Simulation summary

GGA-PBEsol predicts that a neutral selenium vacancy in Mg₂S₃SeZn₂ (space group P3m1, No. 156) (supercell of 32 atoms) has an average outward displacement of the defect's nearest neighbors of -0.255 Å and a max. displacement of host atoms of 0.673 Å. r²SCAN gives neutral lithium on the tin site (site 1 of 2) in LiO₆SbSn₂ (space group R3, No. 146) (pure-element reservoirs, 30-atom supercell) (remark: doubtful: it includes the strain energy of another functional's geometry) a formation enthalpy of -0.2 eV. PET-OMat-S (machine-learned potential) gives B2AsBi (space group P-4m2) an average volume per atom of 17 Å³ per atom. DFT-LDA predicts that a substitutional tantalum impurity at the zirconium site in C16 NiZr₂ (space group I4/mcm, No. 140) (sublattice concentration 1/16) (remark: doubtful: it includes the strain energy of another functional's geometry) has a substitution energy of 0.4 eV.